{"formula": "BaAg2PtAu", "sg": "I4mm", "case": "on the lattice of BaMg2PtAu", "xc": "GGA-PBEsol", "resistivity from phonons at 300 K (in the basal plane) [μΩ cm]": 17.97, "resistivity from phonons at 300 K (along c) [μΩ cm]": 11.16, "electron-phonon coupling constant λ": 0.230, "electrons' mean free path at 300 K [nm]": 14.48}
{"formula": "NbNi4Al5", "sg": "P4/mmm", "xc": "r2SCAN meta-GGA", "resistivity from phonons at 300 K (in the basal plane) [μΩ cm]": 10.79, "resistivity from phonons at 300 K (along c) [μΩ cm]": 15.74, "electron-phonon coupling constant λ": 0.242, "electrons' mean free path at 300 K [nm]": 12.27}